Computed values

Sn2Pb6Se6TeS [Imm2] | DFT-HSE06 | calculated band gap 0.28 eV
monoclinic GaO5SrTa [C2/c, No. 15], uniaxially strained by -0.75% along [010] | DFT-HSE06 | calculated band gap 5.24 eV
trigonal CdMgS2 [P3m1, No. 156], +2% (10-10) biaxial strain | B3PW91 | calculated band gap 3.19 eV
BaCaHgP2 [Cmc21] | PBEsol+D3 | calculated band gap 0.54 eV